Simulation summary

ZnxMg1−xGeP2 (x = 0.75) (I-42d, tetragonal), chemically disordered alloy
functional: r²SCAN
E_mix: 8.6 meV per atom
mixing enthalpy interaction parameter: 0.184 eV per shared site
volumetric mass density: 3.85 g/cm^3
volume expansion relative to Vegard's rule: 0.0 %

(001)-oriented C26H20N4O18Tb2 surface (P-1, triclinic), terminated by O (out of HO), with HN (out of H2N), H (out of H2N), C, C, H (out of HO) and C beneath, from the bulk band edges
functional: r2SCAN+rVV10
remark: 4f levels left out
conduction band minimum below the vacuum level: 3.58 eV

Ba4TiSb4 (P42/nmc)
functional: r2SCAN+rVV10 with HSE06 band edges
n-type doping limit below the CBM: -0.04 eV

CPO-27-Cu (C8H2Cu2O6), (02-21) slab, O-terminated, with 2 O (out of HCO2), HC (out of HCO2) and Cu beneath
functional: r2SCAN+rVV10
magnetic moment within the atomic spheres of the uppermost Cu atoms: 0.58 μ_B

(001)-oriented Y3Ag2Zn9 surface (Immm, orthorhombic), Y-terminated, with 2 Zn beneath
functional: r²SCAN
work function Φ: 3.29 eV

beta-Si3N4 (P63/m, hexagonal), interstitial H
functional: r²SCAN
metastable (+/0) CTL above the VBM: 3.14 eV
metastable acceptor ionization energy (0/-): 2.21 eV

KPuBr4 (C2/m)
functional: r2SCAN+rVV10
unsigned on-site spin magnetic moment (Pu, w/ SOC): 4.62 μ_B
total spin magnetization with SOC: 4.86 μB per formula unit

(101)-oriented SrGe2B2O8 surface (Pnma, orthorhombic), terminated by 2 O, with Sr beneath, from the bulk band edges
functional: r²SCAN
conduction band minimum below the vacuum level: 2.40 eV

(001)-oriented CuFe2InSe4 surface (I-42m, tetragonal), terminated by half a plane of Fe, with 2 Se beneath
functional: r²SCAN
surface energy σ: 0.63 J/m²

Mn3Au11 (C2/m), (001) surface, ending in Au over Au, Mn, Au, Au, Au and Mn
functional: r²SCAN
work function Φ: 4.84 eV

Rb2U2O7 (P21/c), (001) surface, ending in half a plane of O over O and O
functional: r²SCAN
E − E_VBM of occupied surface states: 0.35 eV
energy of the lowest unoccupied surface state below the CBM: 0.51 eV
half the trace of the surface stress tensor (tensile positive): 0.6 N/m

(0001)-oriented Hf3Zr5N8 surface (R-3m, rhombohedral), terminated by half a plane of Zr, with 4 N beneath
functional: r²SCAN
mean surface excess energy per unit area: 2.88 J/m²
mean direction-averaged surface stress (tensile positive): 1.1 N/m

GaAs, interstitial Fe
functional: r2SCAN with HSE06 band edges
emission linewidth at 300 K for hole capture by the 0 charge state: 0.23 eV

NbS2F2 (P-1), (2-12) surface, ending in 2 F (out of SF2) over S (out of Nb2S2), SF2, Nb2S (out of Nb2S2), S (out of SF2) and SF2
functional: r2SCAN+rVV10
F surface-atom displacement along the outward normal, referenced to the slab center: -0.90 angstrom

rhombohedral Bi (R-3m), dilute As solute
functional: r2SCAN+rVV10
remark: it replaces Bi
enthalpy of dissolution of the solute from its elemental form: 0.15 eV
ΔH_sol at saturation: 0.25 eV
volume change ΔV: -12.7 Å³ per solute atom

orthorhombic Sb2Se3
functional: r2SCAN+rVV10 with HSE06 band edges
remark: The perfect crystal gains by a distortion that a defect or a carrier set off in another calculation, so it is probably unstable at 0 K, and these numbers are for the undistorted form
p-type pinning level above the valence band edge: -0.20 eV

BaMn3O6 (C2/m)
functional: r²SCAN
distance between the nearest manganese and oxygen atoms: 1.87 angstrom
distance between the nearest barium and oxygen atoms: 2.74 angstrom

GaTeCl (Pnnm), N on Te's site
functional: r2SCAN+rVV10 with HSE06 band edges
remark: further charges may be stable
emission FWHM at 300 K for electron capture in charge state 0: 0.42 eV

Cd2(SO4)(OH)2 (C2/c, monoclinic), Mg-on-Cd substitution, under the most favorable growth conditions for the defect
functional: r2SCAN with HSE06 band edges
defect formation energy with E_F halfway between the VBM and CBM: 0.12 eV

Mn3Pd5 (Cmmm)
functional: r²SCAN
μ_0M: 0.42 T
P(E_F): -4 %

TlHCO2 (Pnna, orthorhombic), K-on-Tl substitution, chemical potentials set by the host's decomposition products
functional: r2SCAN with HSE06 band edges
remark: further charges may be stable
defect formation energy with E_F halfway between the VBM and CBM: 0.37 eV

cinnabar (HgS), In-on-Hg substitution, under the most favorable growth conditions for the defect
functional: r2SCAN+rVV10 with HSE06 band edges
formation energy (charge +1, Fermi level at VBM): -0.74 eV

Cu3Se2 (P-421m), (110) surface, ending in half a plane of Cu over Se and, on the other side, ending in half a plane of Cu over Cu2Se2
functional: r²SCAN
mean surface excess energy per unit area: 0.55 J/m²
mean direction-averaged surface stress (tensile positive): 1.1 N/m

La2Pd2O5 (P42/m), Hf on La's site
functional: r2SCAN with HSE06 band edges
remark: further charges may be stable
N_unpaired (q = +1): 0.00
N_unpaired (q = 0): 1